At the TASK level, O vacancy with added H near the amorphous ZrO2/amorphous Al2O3 interface (a-ZrO2 side of interface 1, d = 5.4 Å) (remark: one site in one model; a metastable level in HSE06; the glass itself may hold the carrier; includes a wider rearrangement of the stack; its depth differs with its charge; the same calculation in HSE06 missed its lab check) shows a thermodynamic charge-state transition energy (+1/0) measured from the valence band top of amorphous ZrO2 of 4.09 eV and a thermodynamic charge-state transition energy (0/-1) measured from the valence band top of amorphous ZrO2 of 3.83 eV.
According to HSE06, an O vacancy with added H near the interface of amorphous ZrO2 on amorphous SiO2 (1.2 Å into the amorphous ZrO2 from interface 1) (remark: one site in one model; a metastable level; the passivant doesn't stay bonded at the defect; includes a wider rearrangement of the stack; an unsure charge correction; its depth differs with its charge; this method missed its lab check) has a thermodynamic charge-state transition energy (+3/+2) measured from the valence band top of amorphous ZrO2 of 4.98 eV.